First-principles data

[r2SCAN+rVV10] F-43m BP(111)B on Pnma BaCO3(001): ideal work of separation (W_sep) = 0.652 J/m^2, minimum atom–atom distance between film and substrate = 1.41 Å, interfacial dipole energy = 2.61 eV
[r2SCAN+rVV10] F-43m InAs(100)/P63/mmc Sc2O2S(0001) interface, coincidence cell 2: ideal work of separation (W_sep) = 0.467 J/m^2, minimum atom–atom distance between film and substrate = 2.28 Å, interfacial dipole energy = 0.567 eV
[r2SCAN+rVV10] P63/mmc LiO(0001)/I41/a CaWO4(101) interface: ideal work of separation (W_sep) = 1.20 J/m^2, minimum atom–atom distance between film and substrate = 1.78 Å, interfacial dipole energy = -1.61 eV
[r2SCAN+rVV10] Pmmn Cu3Ge(001)/I-4 Zr3Te(110) interface: ideal work of separation (W_sep) = 3.79 J/m^2, minimum atom–atom distance between film and substrate = 2.65 Å, contact potential V_c = 1.15 eV
[r2SCAN+rVV10] I4/mmm Nd2O2Te(103)/P4mm BaTiO3(210) interface: ideal work of separation (W_sep) = 1.79 J/m^2, minimum atom–atom distance between film and substrate = 1.95 Å, interfacial dipole energy = 0.267 eV
[r2SCAN+rVV10] P4/mmm TaRu(110)/Fm-3m Cu(111) interface: ideal work of separation (W_sep) = 4.05 J/m^2, minimum atom–atom distance between film and substrate = 2.53 Å, contact potential V_c = -0.228 eV
[r2SCAN+rVV10] R-3m Ti5Al2C3(0001) on P42/mnm RuO2(101): ideal work of separation (W_sep) = 5.50 J/m^2, minimum atom–atom distance between film and substrate = 1.91 Å, contact potential V_c = -0.526 eV
[r2SCAN+rVV10] Pnma Sb2Se3(100) on Pm-3m SrTiO3(100): ideal work of separation (W_sep) = 0.392 J/m^2, minimum atom–atom distance between film and substrate = 2.68 Å, interfacial dipole energy = -0.279 eV